First-principles data

amorphous-phase Al$_{2}$O$_{3}$, θ(F) = 7.2 nm⁻², ligand transfer F* + Si(CH3)4 → CH3* + SiF(CH3)3, which hands CH3 to a top Al atom (originally bonded to 2 O and 2 F), cell area 1.11 nm² by RPBE//r2SCAN+rVV10 (remark: not checked against measurements; one patch of a glass that a learned potential made; the surface is metastable, as it has a lower form) => pre-reaction adsorption energy, negative for a bound state 0.45 eV, ΔE from separated reactants to adsorbed products, prior to desorption 0.66 eV, overall reaction energy for the lowest-energy surface structure found, separated reactants to separated products 0.26 eV
the gas-phase dissociative electron attachment e⁻ + TeI2 → TeI + I⁻ by ωB97M-V//ωB97X-D3(BJ) (remark: not checked against measurements) => minimum energy thermochemically required for the reaction at 0 K -1.54 eV
clean p(2×2)-reconstructed Si(100) surface with asymmetric dimers, band of the C-H stretch of CH2 bonded to C and N (mixed with the symmetric C-H stretch of CH3 bonded to N; the lower in wavenumber of 2 such; 2 modes per cell) at the reacting site after the step Hf(NEtMe)4 → Hf(NEtMe)3* + NEtMe*, simulation cell of 1.2 nm² by r2SCAN+rVV10 (remark: the product may have lower forms) => ν̃_harm of the band's lowest-wavenumber component 2909 cm^-1, maximum harmonic wavenumber among the band's modes 2926 cm^-1, harmonic frequency ω seen with the IR field perpendicular to the surface plane 2926 cm^-1, infrared absorption wavenumber (harmonic approx., in-plane field) 2909 cm^-1
gaseous MoF5(NHMe), name: pentafluoro(methylamido)molybdenum by ωB97M-V//ωB97X-D3(BJ) (remark: the ion is at best metastable) => energy of the relaxed cation relative to the cation at the neutral geometry -1.12 eV
Ru_5 on TiN(111) whose next N layer is fully replaced by O, adsorbed without reacting with the surface by RPBE (remark: the same calculation in r2SCAN+rVV10 missed its lab check; an idealized termination) => energy of the heaped or upright form less the flat-lying form -1.47 eV
isolated slab with 6 metal-atom layers built from bulk antipolar Pbca Hf$_{0.5}$Zr$_{0.5}$O$_{2}$ in the (001) orientation, indexed on a 10.0 × 5.2 × 5.1 Å cell, Hf and Zr in alternate planes, in-plane lattice relaxed, with areas as cut, bare by r2SCAN+rVV10 (remark: not checked against measurements) => avg. cation Bader charge, cation layer no. 1 from surface, avg. of both faces 2.58 e, avg. cation Bader charge, cation layer no. 2 from surface, avg. of both faces 2.66 e, avg. cation Bader charge, cation layer no. 3 from surface, avg. of both faces 2.67 e
hydroxylated anatase TiO$_{2}$(001) [4.7 terminal OH nm⁻², 3.1 OH nm⁻² → Br], reaction OH(surface) + 1/2 Br2(g) → Br(surface) + 1/2 O2(g) + 1/2 H2(g), cell area 1.28 nm² by RPBE//r2SCAN+rVV10 (remark: not checked against measurements) => mean energy change of the reaction on going from zero to this coverage 1.93 eV
Si-terminated IrSi(011) slab with S substituted at one Si site 2.7 Å below the surface, lattice constants ordered b < a < c by RPBE on rescaled rev-vdW-DF2 geometries (remark: the same calculation in rev-vdW-DF2 missed its lab check on pure metals) => S_Si defect formation energy with chemical potentials from gas-phase H$_{2}$S minus H$_{2}$ for S and the elemental solid for Si 2.59 eV
single Bi atom on freestanding h-BN monolayer with a 21.8° tilt grain boundary of pentagon-heptagon (5-7) pairs containing B-B bonds, at the saddle point for penetration through the sheet by r2SCAN+rVV10 => z coordinate relative to the sheet's mid-plane 0.31 angstrom, Bader partial charge of bismuth 0.25 e, site-projected moment of Bi (Hirshfeld scheme) 0.06 μ_B, N↑ − N↓ 1 μ_B, shortest Bi–N interatomic distance 2.09 angstrom, shortest Bi–B interatomic distance 2.10 angstrom
GaF$_{3}$ (01$\bar{1}$2) facet at its site of sixfold coordination, reaction GaCl3* → Ga vacancy + GaCl3(g) at a top Ga atom (originally bonded to 6 F), cell area 2.01 nm² by HSE06-D3(BJ)//r2SCAN+rVV10 (remark: not checked against measurements; a state may be metastable) => etch product desorption energy 2.50 eV
wet-chemical oxidation of the Si-H bond in Si(OH)$_{2}$F-H with an aqueous H$_{2}$O$_{2}$ solution, 3 extra explicit H2O, [etchant] = 1 M, multistep oxidation pathway by ωB97M-V/C-PCM//B3LYP-D4 (remark: this method missed its lab check; the change with temperature is unreliable) => log10 of the per-bond transition state theory rate in s⁻¹ at 80 °C in 1 M etchant -4.3
the aqueous oxidation of the Si-Si bond of Si(OH)3-SiH3 (a cluster model of silicon) by H2O2, 6 further explicit waters, etchant at 1 mol/L, multistep oxidation by LC-ωPBE-D3(BJ)/SMD//B3LYP-D4 (remark: this method missed its lab check; the change with temperature is unreliable) => log10 of the per-bond transition state theory rate in s⁻¹ at 80 °C in 1 M etchant -5.9
gas-phase dissociation EtCOOH → CH3CH2CO + OH, parent molecule: propionic acid by CCSD(T)//ωB97X-D3(BJ) (remark: not checked against measurements) => BDE at 0 K 4.63 eV
clean Si(001)-2×1 with one Sn atom just underneath the site, reaction SiH3CH3(g) → SiH2CH3* + H* (dissociative adsorption) at the two atoms of one dimer (bare Si and bare Si), surface supercell of 2.36 nm² by transition-state theory on rev-vdW-DF2//r2SCAN+rVV10 (remark: r2SCAN+rVV10 missed its lab check on barriers) => log10[k(800 °C)/s⁻¹], starting from the adsorbed state 10.6, log10[k(1000 °C)/s⁻¹], starting from the adsorbed state 10.8
CoCp2 adsorbed on bare monoclinic ZrO2(-111), coverage 0.75 per nm², intact by r2SCAN+rVV10 => surface deformation energy 0.14 eV, adsorbate preparation energy 0.03 eV, E$_{int}$ between the deformed adsorbate and surface -1.25 eV, nonlocal vdW term of the adsorption energy -0.51 eV
B82-Zr2Al (P63/mmc), r2SCAN structure by r2SCAN + Boltzmann transport with a constant relaxation time (remark: this method missed its lab check on Hall coefficients for a constant mean free path; a component's sign depends on the scattering that is assumed) => ordinary Hall coefficient R$_{0}$ at 295 K in a weak field parallel to a (negative for electron-like carriers) 0.087 ×10⁻¹⁰ m³/C, low-field ordinary Hall coeff. (295 K, B ∥ c, n-type negative) 4.16 ×10⁻¹⁰ m³/C, ordinary ⟨R$_{H}$⟩ (295 K, B → 0, orientation average) 1.45 ×10⁻¹⁰ m³/C
gas-phase protolysis Cu(acac)2 + N2H4 → Cu(NH2NH)(acac) + Hacac, Hacac: acetylacetone (enol), acac: acetylacetonate by r2SCAN-D4//ωB97X-D3(BJ) (remark: the same calculation in ωB97M-V missed its lab check on activation energies; the saddle lies below the separated products) => doublet TS enthalpy relative to isolated reactants (T = 298 K) 35.9 kJ/mol
amorphous oxide with a metal composition of In:Ga:Zn = 3:2:1, In atom (bonded to 6 O; 3.61 Å from the defect) at interstitial H (charge +1; as a hydroxyl; nearest metals In at 2.5 Å, In at 2.7 Å, In at 2.7 Å, In at 2.9 Å and Ga at 2.9 Å) by LAK on r2SCAN geometries (remark: such values missed their lab check, which had only other elements; a learned potential made the glass) => ¹¹⁵In nuclear quadrupole coupling constant (C_Q) -46 MHz
low-density amorphous structure of InGaZnO$_{4}$ at 5.53 grams per cubic centimetre, O atom (bonded to 1 In, 1 Ga and 2 Zn; 3.66 Å from the defect) at interstitial H (charge -1; as H on metal; nearest metals Zn at 1.8 Å, In at 1.9 Å, Zn at 2.5 Å, Ga at 2.8 Å and In at 3.1 Å) by HSE06 on r2SCAN geometries (remark: such values missed their lab check; a learned potential made the glass; usually not the lowest form at this charge) => C_Q(¹⁷O) 3.76 MHz
product complex of the gas-phase oxygen transfer Ru(PhEt) + N2O → RuO(PhEt) + N2, triplet; PhEt: ethylbenzene by ωB97X-D3(BJ) (ωB97X-V for some structures) => entropy relative to the separated reactants at 298 K and 1 bar -131.5 J/(mol K)
CuAu-I Ga$_{0.5}$Al$_{0.5}$As, point defect Pb$_{\mathrm{Al}}$, atomically ordered alloy by hybrid DFT (HSE06) (remark: spin-orbit coupling matters here, and is left out; this method missed its lab check) => (+/0) level relative to the valence band maximum 1.48 eV, (+/0) level's depth below the conduction band minimum 0.36 eV
H at an interstitial site in amorphous In-Ga oxide (In:Ga = 2:1 at. ratio) by HSE06 (relaxed in HSE06) (remark: a learned potential made the glass; the activation energy is too high, to judge by measurements) => standard deviation over samples of the long-range migration barrier from the deepest site, charge +1 0.13 eV
gas-phase reaction Sc(acac)3 → Sc(CH3C(O)CHC(CH2)O)(acac) + Hacac, Hacac: acetylacetone (enol), acac: acetylacetonate by r2SCAN-D4//PBE0-D3(BJ) (remark: not checked against measurements) => molar reaction enthalpy at 298 K 282.0 kJ/mol
an isolated pair of neutral Cl and Cr atoms, lowest electronic state found, spin-unrestricted by scalar-relativistic LDA (remark: unlike r2SCAN's) => N$_{α}$ − N$_{β}$ at R = 0.8 Å 1, N$_{α}$ − N$_{β}$ at R = 0.9 Å 1, N$_{α}$ − N$_{β}$ at R = 1.2 Å 3, N$_{α}$ − N$_{β}$ at R = 1.3 Å 3